DFT results

At the TASK level, the neutral point defect Te_Sb (site 2 of 3) in triclinic SbScSeTe2 (P1) (30-atom supercell) shows a calculated widest DOS gap near the Fermi level EF of 0.711 eV and a calculated highest occupied to lowest unoccupied eigenvalue gap of 0.000 eV.